Compound	Method	Remark	Result
gas-phase reaction AlCl2(NHiPr) → AlHCl2 + HN=CMe2	ωB97M-V//PBE0-D3(BJ)	not checked against measurements	enthalpy of reaction at 298 K 169.7 kJ mol⁻¹; reaction Gibbs energy, Δ$_r$G, at T = 298 K and p = 1 bar 118 kJ mol⁻¹; reaction Gibbs energy, Δ$_r$G, at T = 500 K and p = 1 bar 80 kJ mol⁻¹; reaction Gibbs energy, Δ$_r$G, at T = 700 K and p = 1 bar 43 kJ mol⁻¹
gas-phase reaction Al(CH3)2I → Al(CH3)I + CH3	optB88-vdW//PBE0-D3(BJ)	not checked against measurements	enthalpy of reaction at 298 K 317.8 kJ mol⁻¹
gas-phase reaction TiCp2HMe → TiCp2 + CH4	CCSD(T)//PBE0-D3(BJ)	not checked against measurements	enthalpy of reaction at 298 K 20.9 kJ mol⁻¹
homogeneous gas reaction WOCl$_4$ + CH$_3$ → WOCl$_3$ + CH$_3$Cl (abstraction route)	CCSD(T)//ωB97X-D3(BJ)	the same calculation in ωB97M-V missed its lab check on transition metals' reaction enthalpies; strong spin-orbit coupling is left out	ΔH$_{rxn}$ at 298 K -62.0 kJ mol⁻¹